First-principles data

crystal; theory; remark; energy change of the surface reaction, each species adsorbed on its own [eV]
cyclo[C(CHC)CCHCHCH]* + O* → cyclo[C(CHC)CCCHCH]* + OH* on Ru(0001); RPBE//rev-vdW-DF2; not checked against measurements; 0.73